{"compound": "orthorhombic InSc₃N₄", "space_group": "Pmm2, no. 25", "system": "biaxial ε_∥ = +2% in (001) ∥ {10-10}_hex of the parent lattice", "method": "PBE0", "theoretical largest spacing between adjacent energy levels near the Fermi level [eV]": 2.947, "theoretical energy of the lowest unoccupied state relative to the highest occupied state [eV]": 2.947}